Relaxed structures from a DFT study of SiH2Cl2 adsorbed on Si-terminated tetragonal WSi2(112) precovered with 9.6 CO per nm²

They can include metastable forms and reference structures, such as a clean host or a free molecule. Learned potentials proposed many of the starting structures, and made any amorphous part.

A slab (C12Cl2H2O12Si61W24), relaxed in rev-vdW-DF2 with the first 48 atoms held:
113
Lattice="12.8777 0 0 -3.2607 9.6582 0 0 0 27.5" pbc="T T F"
Si 3.079 3.092 6
Si 9.518 3.092 6
Si -0.154 6.311 6
Si 6.285 6.311 6
Si 3.051 9.531 6
Si 9.49 9.531 6
Si 5.51 2.3 6.67
Si 11.949 2.3 6.67
Si 2.276 5.519 6.67
Si 8.715 5.519 6.67
Si -0.957 8.739 6.67
Si 5.482 8.739 6.67
W 1.479 1.485 7.322
W 7.918 1.485 7.322
W 4.685 4.705 7.322
W 11.124 4.705 7.322
W 1.451 7.924 7.322
W 7.89 7.924 7.322
Si 3.887 0.671 7.973
Si 10.326 0.671 7.973
Si 0.654 3.89 7.973
Si 7.093 3.89 7.973
Si 3.86 7.109 7.973
Si 10.299 7.109 7.973
Si 3.085 3.098 8.643
Si 9.524 3.098 8.643
Si -0.148 6.317 8.643
Si 6.29 6.317 8.643
Si 3.057 9.537 8.643
Si 9.496 9.537 8.643
W 5.493 2.283 9.294
W 11.932 2.283 9.294
W 2.26 5.503 9.294
W 8.699 5.503 9.294
W -0.973 8.722 9.294
W 5.465 8.722 9.294
Si 1.462 1.468 9.946
Si 7.901 1.468 9.946
Si 4.668 4.688 9.946
Si 11.107 4.688 9.946
Si 1.435 7.907 9.946
Si 7.874 7.907 9.946
Si 3.893 0.676 10.616
Si 10.332 0.676 10.616
Si 0.66 3.896 10.616
Si 7.099 3.896 10.616
Si 3.866 7.115 10.616
Si 10.304 7.115 10.616
W 3.1 3.098 11.317
W 9.499 3.052 11.321
W -0.172 6.307 11.348
W 6.282 6.303 11.306
W 3.028 9.52 11.306
W 9.484 9.54 11.311
Si 8.789 5.431 11.83
Si 5.493 2.285 11.86
Si 11.952 2.293 11.942
Si 2.246 5.508 11.923
Si 5.392 8.737 11.945
Si -0.993 8.747 11.968
Si 7.767 8.104 12.34
Si 4.684 4.742 12.575
Si 7.906 1.504 12.69
Si 1.442 7.918 12.708
Si 11.086 4.67 12.759
Si 1.384 1.402 12.933
W 3.933 0.651 13.341
W 10.262 7.118 13.261
W 10.309 0.732 13.352
W 7.068 3.944 13.384
W 0.635 3.968 13.371
W 3.883 7.151 13.394
Si 7.675 6.32 13.808
Si 6.373 0.005 13.852
Si 3.072 3.014 13.854
Si -0.205 6.327 13.928
Si 9.553 3.201 13.958
Si 9.132 9.227 13.999
Si 5.571 2.302 14.515
Si 2.592 5.265 14.555
Si 6.084 7.986 14.551
Si -1.154 8.879 14.626
Si 12.064 2.246 14.729
C 0.808 0.541 14.84
Si 5.316 5.501 14.916
C 9.341 0.83 15.109
C 10.062 6.6 15.195
C 3.291 7.705 15.239
C 3.784 0.523 15.334
C 7.715 4.01 15.29
C 0.494 4.248 15.377
C -0.175 7.501 15.605
O 0.402 1.52 15.728
C 10.704 3.178 15.731
C 3.778 4.782 16.017
O 8.782 0.907 16.135
C 6.006 6.976 16.223
C 5.913 2.065 16.324
O 9.968 6.364 16.328
O 7.933 4.167 16.427
O 3.013 7.945 16.35
O 3.803 0.576 16.51
O 0.423 4.389 16.534
O 0.176 7.261 16.714
O 10.475 3.489 16.846
O 3.719 4.304 17.11
O 6.138 2.114 17.448
O 6.187 6.95 17.389
H -1.741 9.22 17.519
Cl 8.256 9.297 17.628
Si -2.772 9.601 18.512
Cl 0.72 1.906 19.032
H -2.732 8.764 19.732

A slab (C12Cl2H2O12Si61W24), relaxed in rev-vdW-DF2 with the first 48 atoms held:
113
Lattice="12.8777 0 0 -3.2607 9.6582 0 0 0 27.5" pbc="T T F"
Si 3.079 3.092 6
Si 9.518 3.092 6
Si -0.154 6.311 6
Si 6.285 6.311 6
Si 3.051 9.531 6
Si 9.49 9.531 6
Si 5.51 2.3 6.67
Si 11.949 2.3 6.67
Si 2.276 5.519 6.67
Si 8.715 5.519 6.67
Si -0.957 8.739 6.67
Si 5.482 8.739 6.67
W 1.479 1.485 7.322
W 7.918 1.485 7.322
W 4.685 4.705 7.322
W 11.124 4.705 7.322
W 1.451 7.924 7.322
W 7.89 7.924 7.322
Si 3.887 0.671 7.973
Si 10.326 0.671 7.973
Si 0.654 3.89 7.973
Si 7.093 3.89 7.973
Si 3.86 7.109 7.973
Si 10.299 7.109 7.973
Si 3.085 3.098 8.643
Si 9.524 3.098 8.643
Si -0.148 6.317 8.643
Si 6.29 6.317 8.643
Si 3.057 9.537 8.643
Si 9.496 9.537 8.643
W 5.493 2.283 9.294
W 11.932 2.283 9.294
W 2.26 5.503 9.294
W 8.699 5.503 9.294
W -0.973 8.722 9.294
W 5.465 8.722 9.294
Si 1.462 1.468 9.946
Si 7.901 1.468 9.946
Si 4.668 4.688 9.946
Si 11.107 4.688 9.946
Si 1.435 7.907 9.946
Si 7.874 7.907 9.946
Si 3.893 0.676 10.616
Si 10.332 0.676 10.616
Si 0.66 3.896 10.616
Si 7.099 3.896 10.616
Si 3.866 7.115 10.616
Si 10.304 7.115 10.616
W 6.301 6.302 11.238
W 3.058 3.103 11.307
W 9.511 3.087 11.296
W -0.163 6.279 11.337
W 3.031 9.544 11.347
W 9.48 9.522 11.269
Si 11.934 2.271 11.896
Si 8.714 5.49 11.876
Si -0.987 8.7 11.883
Si 2.258 5.507 11.971
Si 5.488 2.27 12.069
Si 5.44 8.676 12.08
Si 4.736 4.753 12.414
Si 1.407 1.463 12.61
Si 7.824 8.002 12.57
Si 7.884 1.464 12.684
Si 11.094 4.697 12.665
Si 1.446 7.92 12.673
W 3.809 0.681 13.223
W 10.382 0.773 13.232
W 3.826 7.055 13.222
W 7.136 3.951 13.29
W 10.349 7.1 13.314
W 0.648 3.887 13.354
Si 2.999 3.007 13.784
Si 9.459 3.167 13.845
Si -0.157 6.309 13.896
Si 2.893 9.342 14.041
Si 8.052 6.079 14.2
Si 9.024 9.096 14.408
Si -1.398 9.189 14.413
Si 11.964 2.272 14.541
Si 5.257 5.104 14.667
Si 2.521 5.483 14.791
C 9.529 0.633 15.05
Si 5.5 7.388 15.122
C 7.179 3.305 15.197
C 3.814 4.023 15.224
C 10.423 6.507 15.229
C 7.376 7.353 15.33
Si 4.578 1.552 15.364
C 0.653 3.982 15.352
C 10.603 3.26 15.512
C 1.123 6.67 15.47
O 8.197 8.341 15.778
C 5.983 0.391 15.99
O 9.142 0.619 16.148
C -0.261 1.333 16.103
O 4.128 2.993 16.192
O 7.27 3.032 16.327
C -1.287 9.017 16.29
O 10.495 6.249 16.364
O 0.955 7.429 16.379
O 0.606 3.98 16.526
O 10.287 3.514 16.63
C 5.199 7.308 16.96
O 3.209 9.575 16.97
O -0.323 1.128 17.239
O -1.274 9.107 17.433
O 5.206 7.382 18.103
Cl 2.841 5.14 18.517
H 1.947 7.839 19.079
Cl -0.332 6.041 19.209
Si 1.644 6.47 19.555
H 1.922 6.274 20.997

A slab (C12Cl2H2O12Si61W24), relaxed in rev-vdW-DF2 with the first 48 atoms held:
113
Lattice="12.8777 0 0 -3.2607 9.6582 0 0 0 27.5" pbc="T T F"
Si 3.079 3.092 6
Si 9.518 3.092 6
Si -0.154 6.311 6
Si 6.285 6.311 6
Si 3.051 9.531 6
Si 9.49 9.531 6
Si 5.51 2.3 6.67
Si 11.949 2.3 6.67
Si 2.276 5.519 6.67
Si 8.715 5.519 6.67
Si -0.957 8.739 6.67
Si 5.482 8.739 6.67
W 1.479 1.485 7.322
W 7.918 1.485 7.322
W 4.685 4.705 7.322
W 11.124 4.705 7.322
W 1.451 7.924 7.322
W 7.89 7.924 7.322
Si 3.887 0.671 7.973
Si 10.326 0.671 7.973
Si 0.654 3.89 7.973
Si 7.093 3.89 7.973
Si 3.86 7.109 7.973
Si 10.299 7.109 7.973
Si 3.085 3.098 8.643
Si 9.524 3.098 8.643
Si -0.148 6.317 8.643
Si 6.29 6.317 8.643
Si 3.057 9.537 8.643
Si 9.496 9.537 8.643
W 5.493 2.283 9.294
W 11.932 2.283 9.294
W 2.26 5.503 9.294
W 8.699 5.503 9.294
W -0.973 8.722 9.294
W 5.465 8.722 9.294
Si 1.462 1.468 9.946
Si 7.901 1.468 9.946
Si 4.668 4.688 9.946
Si 11.107 4.688 9.946
Si 1.435 7.907 9.946
Si 7.874 7.907 9.946
Si 3.893 0.676 10.616
Si 10.332 0.676 10.616
Si 0.66 3.896 10.616
Si 7.099 3.896 10.616
Si 3.866 7.115 10.616
Si 10.304 7.115 10.616
W 9.48 9.521 11.239
W 3.066 3.101 11.293
W 9.513 3.088 11.291
W -0.171 6.291 11.334
W 6.308 6.306 11.252
W 3.037 9.545 11.348
Si 11.936 2.273 11.928
Si 8.721 5.485 11.871
Si -1.002 8.701 11.898
Si 2.247 5.504 11.968
Si 5.487 2.264 12.079
Si 5.459 8.659 12.108
Si 4.731 4.746 12.403
Si 1.383 1.462 12.634
Si 7.873 8.038 12.609
Si 7.907 1.467 12.653
Si 11.094 4.718 12.679
Si 1.433 7.918 12.657
W 3.806 0.677 13.214
W 10.384 0.756 13.236
W 3.812 7.048 13.213
W 0.652 3.92 13.327
W 7.136 3.93 13.276
W 10.315 7.104 13.334
Si 2.983 2.992 13.77
Si 9.49 3.163 13.836
Si -0.179 6.32 13.903
Si 2.872 9.33 14.015
Si 8.007 6.078 14.153
Si -1.479 9.228 14.375
Si 12.041 2.198 14.562
Si 5.238 5.054 14.658
Si 8.917 9.147 14.727
Si 2.491 5.447 14.758
C 9.519 0.607 15.039
Si 5.4 7.341 15.143
C 7.195 3.267 15.173
C 3.787 3.995 15.213
C 0.603 3.944 15.336
C 10.375 6.517 15.253
C 7.262 7.271 15.341
Si 4.531 1.533 15.366
C 10.683 3.223 15.499
C 1.148 6.653 15.48
O 8.05 8.188 15.922
C 5.967 0.394 15.978
C -0.301 0.981 16.017
O 9.099 0.568 16.125
O 4.109 2.972 16.192
C -1.211 9.014 16.241
O 7.28 2.976 16.299
O 10.43 6.245 16.384
O 0.991 7.376 16.417
O 0.568 3.938 16.507
O 10.35 3.47 16.611
O 3.147 9.52 16.947
C 5.109 7.269 16.985
O -0.069 1.119 17.177
O -1.143 9.144 17.377
O 5.127 7.353 18.126
Cl 2.809 5.045 18.526
Cl -0.371 5.961 19.176
H 1.931 7.729 19.169
Si 1.6 6.347 19.585
H 1.842 6.095 21.025

A slab (C12Cl2H2O12Si61W24), relaxed in rev-vdW-DF2 with the first 48 atoms held:
113
Lattice="12.8777 0 0 -3.2607 9.6582 0 0 0 27.5" pbc="T T F"
Si 3.079 3.092 6
Si 9.518 3.092 6
Si -0.154 6.311 6
Si 6.285 6.311 6
Si 3.051 9.531 6
Si 9.49 9.531 6
Si 5.51 2.3 6.67
Si 11.949 2.3 6.67
Si 2.276 5.519 6.67
Si 8.715 5.519 6.67
Si -0.957 8.739 6.67
Si 5.482 8.739 6.67
W 1.479 1.485 7.322
W 7.918 1.485 7.322
W 4.685 4.705 7.322
W 11.124 4.705 7.322
W 1.451 7.924 7.322
W 7.89 7.924 7.322
Si 3.887 0.671 7.973
Si 10.326 0.671 7.973
Si 0.654 3.89 7.973
Si 7.093 3.89 7.973
Si 3.86 7.109 7.973
Si 10.299 7.109 7.973
Si 3.085 3.098 8.643
Si 9.524 3.098 8.643
Si -0.148 6.317 8.643
Si 6.29 6.317 8.643
Si 3.057 9.537 8.643
Si 9.496 9.537 8.643
W 5.493 2.283 9.294
W 11.932 2.283 9.294
W 2.26 5.503 9.294
W 8.699 5.503 9.294
W -0.973 8.722 9.294
W 5.465 8.722 9.294
Si 1.462 1.468 9.946
Si 7.901 1.468 9.946
Si 4.668 4.688 9.946
Si 11.107 4.688 9.946
Si 1.435 7.907 9.946
Si 7.874 7.907 9.946
Si 3.893 0.676 10.616
Si 10.332 0.676 10.616
Si 0.66 3.896 10.616
Si 7.099 3.896 10.616
Si 3.866 7.115 10.616
Si 10.304 7.115 10.616
W 3.097 3.1 11.313
W 9.499 3.054 11.326
W 6.284 6.302 11.305
W 3.031 9.518 11.303
W 9.482 9.539 11.308
W -0.173 6.309 11.35
Si 8.784 5.431 11.83
Si 5.504 2.271 11.901
Si 11.951 2.294 11.942
Si 2.244 5.515 11.918
Si 5.393 8.745 11.942
Si -0.991 8.748 11.963
Si 7.773 8.093 12.342
Si 4.679 4.753 12.563
Si 7.899 1.485 12.721
Si 1.447 7.931 12.71
Si 11.085 4.678 12.752
Si 1.374 1.4 12.92
W 3.928 0.668 13.342
W 10.324 0.729 13.343
W 10.269 7.119 13.263
W 7.067 3.938 13.374
W 0.629 3.977 13.374
W 3.891 7.15 13.375
Si 3.027 3.05 13.835
Si 7.69 6.306 13.822
Si 6.343 0.013 13.891
Si 9.537 3.193 13.944
Si -0.2 6.346 13.933
Si 9.141 9.226 13.989
Si 6.09 7.997 14.518
Si 5.398 2.49 14.565
Si 2.571 5.309 14.554
Si -1.15 8.886 14.619
Si 12.06 2.26 14.725
C 0.798 0.537 14.849
Si 5.316 5.516 14.917
C 9.494 0.795 15.17
C 10.064 6.61 15.199
C 3.341 7.709 15.236
C 3.636 0.756 15.336
C 7.623 3.887 15.31
C 0.479 4.27 15.378
C -0.135 7.558 15.612
O 0.387 1.522 15.725
C 10.702 3.221 15.705
C 6.198 1.457 15.942
C 3.755 4.809 16.02
O 9.049 0.863 16.247
C 6.039 6.991 16.198
O 9.958 6.376 16.332
O 3.1 7.916 16.363
O 3.505 0.881 16.495
O 7.804 3.953 16.461
O 0.407 4.415 16.534
O 0.271 7.343 16.705
O 10.473 3.582 16.804
O 6.361 1.126 17.039
O 3.687 4.354 17.119
O 6.257 6.975 17.359
H -1.675 9.16 17.611
Cl 8.336 9.289 17.771
Si -2.676 9.604 18.607
Cl 0.862 1.929 19.026
H -2.621 8.828 19.866

A slab (C12Cl2H2O12Si61W24), relaxed in rev-vdW-DF2 with the first 48 atoms held:
113
Lattice="12.8777 0 0 -3.2607 9.6582 0 0 0 27.5" pbc="T T F"
Si 3.079 3.092 6
Si 9.518 3.092 6
Si -0.154 6.311 6
Si 6.285 6.311 6
Si 3.051 9.531 6
Si 9.49 9.531 6
Si 5.51 2.3 6.67
Si 11.949 2.3 6.67
Si 2.276 5.519 6.67
Si 8.715 5.519 6.67
Si -0.957 8.739 6.67
Si 5.482 8.739 6.67
W 1.479 1.485 7.322
W 7.918 1.485 7.322
W 4.685 4.705 7.322
W 11.124 4.705 7.322
W 1.451 7.924 7.322
W 7.89 7.924 7.322
Si 3.887 0.671 7.973
Si 10.326 0.671 7.973
Si 0.654 3.89 7.973
Si 7.093 3.89 7.973
Si 3.86 7.109 7.973
Si 10.299 7.109 7.973
Si 3.085 3.098 8.643
Si 9.524 3.098 8.643
Si -0.148 6.317 8.643
Si 6.29 6.317 8.643
Si 3.057 9.537 8.643
Si 9.496 9.537 8.643
W 5.493 2.283 9.294
W 11.932 2.283 9.294
W 2.26 5.503 9.294
W 8.699 5.503 9.294
W -0.973 8.722 9.294
W 5.465 8.722 9.294
Si 1.462 1.468 9.946
Si 7.901 1.468 9.946
Si 4.668 4.688 9.946
Si 11.107 4.688 9.946
Si 1.435 7.907 9.946
Si 7.874 7.907 9.946
Si 3.893 0.676 10.616
Si 10.332 0.676 10.616
Si 0.66 3.896 10.616
Si 7.099 3.896 10.616
Si 3.866 7.115 10.616
Si 10.304 7.115 10.616
W 3.066 3.095 11.329
W 9.491 3.057 11.301
W -0.162 6.293 11.348
W 6.282 6.298 11.312
W 3.049 9.513 11.304
W 9.49 9.54 11.275
Si 8.795 5.423 11.838
Si 5.457 2.294 11.883
Si 11.915 2.288 11.907
Si -0.985 8.725 11.937
Si 5.427 8.717 11.916
Si 2.273 5.495 11.984
Si 7.866 8.084 12.415
Si 1.466 1.462 12.635
Si 7.908 1.483 12.648
Si 4.703 4.707 12.644
Si 1.443 7.917 12.687
Si 11.093 4.661 12.786
W 3.902 0.695 13.247
W 10.299 0.682 13.319
W 10.273 7.123 13.328
W 0.686 3.898 13.352
W 7.091 3.875 13.429
W 3.935 7.146 13.441
Si 3.062 9.532 13.819
Si 7.805 6.273 13.859
Si -0.223 6.359 13.911
Si 9.6 3.193 13.964
Si 3.059 2.933 14.082
Si 9.325 9.427 14.262
Si 6.216 8.032 14.435
Si 5.707 2.025 14.506
Si 12.091 2.13 14.507
Si -1.208 9.013 14.481
Si 2.368 5.466 14.647
Si 5.491 5.52 14.916
C 9.315 0.753 15.058
C 10.167 6.44 15.216
C 3.578 0.114 15.278
C 0.62 3.838 15.363
C 7.624 3.841 15.371
C 3.444 4.149 15.397
C 3.636 7.638 15.373
C 0.986 6.51 15.548
C 10.771 2.947 15.725
O 4.637 4.493 15.986
O 8.747 0.797 16.086
C 6.291 6.978 16.122
C 8.941 9.181 16.137
O 10.133 6.087 16.323
O 4.058 0.305 16.386
C 5.669 1.695 16.396
O 0.567 3.834 16.531
O 7.839 3.897 16.514
O 3.502 7.878 16.506
O 0.717 6.964 16.613
O 10.558 3.14 16.866
H 1.494 1.232 17.067
O 6.697 6.974 17.238
O 8.674 9.089 17.245
O 6.043 1.786 17.477
Si 1.799 1.418 18.513
Cl 3.116 2.978 18.706
H 2.384 0.201 19.121
Cl 0.034 1.866 19.458

A slab (C12Cl2H2O12Si61W24), relaxed in rev-vdW-DF2 with the first 48 atoms held:
113
Lattice="12.8777 0 0 -3.2607 9.6582 0 0 0 27.5" pbc="T T F"
Si 3.079 3.092 6
Si 9.518 3.092 6
Si -0.154 6.311 6
Si 6.284 6.311 6
Si 3.051 9.531 6
Si 9.49 9.531 6
Si 5.51 2.3 6.67
Si 11.949 2.3 6.67
Si 2.276 5.52 6.67
Si 8.715 5.52 6.67
Si -0.957 8.739 6.67
Si 5.482 8.739 6.67
W 1.479 1.485 7.322
W 7.918 1.485 7.322
W 4.685 4.705 7.322
W 11.124 4.705 7.322
W 1.451 7.924 7.322
W 7.89 7.924 7.322
Si 3.887 0.671 7.973
Si 10.326 0.671 7.973
Si 0.654 3.89 7.973
Si 7.093 3.89 7.973
Si 3.86 7.109 7.973
Si 10.298 7.109 7.973
Si 3.085 3.098 8.643
Si 9.524 3.098 8.643
Si -0.148 6.317 8.643
Si 6.29 6.317 8.643
Si 3.057 9.537 8.643
Si 9.496 9.537 8.643
W 5.493 2.283 9.294
W 11.932 2.283 9.294
W 2.26 5.503 9.294
W 8.699 5.503 9.294
W -0.973 8.722 9.294
W 5.465 8.722 9.294
Si 1.462 1.468 9.946
Si 7.901 1.468 9.946
Si 4.668 4.688 9.946
Si 11.107 4.688 9.946
Si 1.435 7.907 9.946
Si 7.874 7.907 9.946
Si 3.893 0.676 10.616
Si 10.332 0.676 10.616
Si 0.66 3.896 10.616
Si 7.099 3.896 10.616
Si 3.866 7.115 10.616
Si 10.304 7.115 10.616
W 9.496 9.546 11.245
W 3.069 3.092 11.336
W 9.499 3.058 11.331
W 6.303 6.304 11.307
W 3.029 9.522 11.307
W -0.168 6.297 11.361
Si 8.782 5.435 11.825
Si 5.49 2.272 11.919
Si 11.928 2.28 11.948
Si 2.252 5.515 11.93
Si -1.011 8.704 11.936
Si 5.431 8.747 11.92
Si 7.904 8.098 12.421
Si 4.687 4.778 12.588
Si 1.408 1.478 12.694
Si 7.909 1.452 12.732
Si 1.438 7.955 12.716
Si 11.102 4.729 12.75
W 3.846 0.692 13.348
W 10.361 0.698 13.322
W 10.192 7.109 13.268
W 3.915 7.179 13.322
W 0.631 3.915 13.376
W 7.059 3.894 13.372
Si 7.674 6.262 13.823
Si 6.281 0.038 13.902
Si 3.03 3.171 13.871
Si 9.537 3.173 13.886
Si -0.098 6.384 13.99
Si 6.122 8.009 14.427
Si -1.286 8.942 14.44
Si 9.221 9.275 14.47
Si 12.101 2.11 14.631
Si 5.322 2.526 14.571
Si 2.325 5.609 14.56
Si 5.231 5.55 14.942
C 9.528 0.741 15.155
C 10.021 6.453 15.155
C 3.453 7.827 15.188
C 3.422 0.906 15.312
C 7.605 3.828 15.313
C 0.539 3.981 15.405
C 10.783 3.158 15.621
C -0.375 7.738 15.667
C 6.107 1.405 15.895
C 3.583 4.907 15.96
C -0.219 0.753 16.063
C 6.114 7.048 16.138
O 9.1 0.807 16.238
O 9.933 6.127 16.267
O 3.252 7.99 16.334
O 3.203 1.07 16.452
O 7.799 3.858 16.461
O 0.541 4.058 16.567
O 10.53 3.47 16.724
O -0.055 7.536 16.782
O 6.245 1.05 16.992
O 3.466 4.426 17.044
O 0.168 0.878 17.176
O 6.475 7.07 17.263
H -1.06 9.354 18.941
Cl 9.388 7.779 19.041
Si -2.075 8.971 19.949
Cl 0.302 1.013 20.685
H -1.505 8.21 21.085

A slab (C12O12Si60W24), relaxed in rev-vdW-DF2 with the first 48 atoms held:
108
Lattice="12.8777 0 0 -3.2607 9.6582 0 0 0 27.5" pbc="T T F"
Si 3.079 3.092 6
Si 9.518 3.092 6
Si -0.154 6.311 6
Si 6.285 6.311 6
Si 3.051 9.531 6
Si 9.49 9.531 6
Si 5.51 2.3 6.67
Si 11.949 2.3 6.67
Si 2.276 5.519 6.67
Si 8.715 5.519 6.67
Si -0.957 8.739 6.67
Si 5.482 8.739 6.67
W 1.479 1.485 7.322
W 7.918 1.485 7.322
W 4.685 4.705 7.322
W 11.124 4.705 7.322
W 1.451 7.924 7.322
W 7.89 7.924 7.322
Si 3.887 0.671 7.973
Si 10.326 0.671 7.973
Si 0.654 3.89 7.973
Si 7.093 3.89 7.973
Si 3.86 7.109 7.973
Si 10.299 7.109 7.973
Si 3.085 3.098 8.643
Si 9.524 3.098 8.643
Si -0.148 6.317 8.643
Si 6.29 6.317 8.643
Si 3.057 9.537 8.643
Si 9.496 9.537 8.643
W 5.493 2.283 9.294
W 11.932 2.283 9.294
W 2.26 5.503 9.294
W 8.699 5.503 9.294
W -0.973 8.722 9.294
W 5.465 8.722 9.294
Si 1.462 1.468 9.946
Si 7.901 1.468 9.946
Si 4.668 4.688 9.946
Si 11.107 4.688 9.946
Si 1.435 7.907 9.946
Si 7.874 7.907 9.946
Si 3.893 0.676 10.616
Si 10.332 0.676 10.616
Si 0.66 3.896 10.616
Si 7.099 3.896 10.616
Si 3.866 7.115 10.616
Si 10.304 7.115 10.616
W 9.481 9.521 11.24
W 3.065 3.102 11.293
W 9.514 3.088 11.292
W -0.172 6.291 11.335
W 6.308 6.306 11.25
W 3.037 9.545 11.347
Si 11.935 2.273 11.93
Si 8.721 5.487 11.875
Si -1.001 8.701 11.898
Si 2.246 5.506 11.964
Si 5.488 2.263 12.079
Si 5.46 8.659 12.107
Si 4.73 4.744 12.394
Si 1.383 1.462 12.635
Si 7.873 8.037 12.609
Si 7.908 1.467 12.654
Si 11.095 4.721 12.682
Si 1.434 7.917 12.663
W 3.809 0.678 13.214
W 10.384 0.755 13.238
W 3.815 7.047 13.21
W 0.655 3.92 13.333
W 7.138 3.932 13.275
W 10.31 7.108 13.337
Si 2.988 2.991 13.769
Si 9.493 3.163 13.836
Si -0.179 6.321 13.911
Si 2.879 9.333 14.011
Si 7.998 6.083 14.161
Si -1.48 9.231 14.372
Si 12.04 2.197 14.566
Si 5.239 5.055 14.641
Si 2.493 5.45 14.741
Si 8.91 9.136 14.731
C 9.519 0.601 15.041
C 7.199 3.267 15.17
C 3.792 3.999 15.207
Si 5.395 7.34 15.157
C 0.646 3.923 15.344
C 10.385 6.522 15.256
Si 4.536 1.534 15.365
C 7.259 7.257 15.373
C 10.688 3.228 15.504
C 1.154 6.633 15.51
O 8.047 8.185 15.936
C 5.975 0.399 15.981
C -0.303 0.976 16.015
O 9.098 0.556 16.127
O 4.12 2.977 16.187
C -1.207 9.021 16.236
O 7.285 2.975 16.296
O 10.451 6.253 16.387
O 0.65 3.912 16.516
O 0.992 7.32 16.469
O 10.353 3.482 16.613
C 4.905 6.982 16.917
O 3.154 9.522 16.947
O -0.075 1.109 17.177
O -1.133 9.151 17.371
O 4.655 6.823 18.024
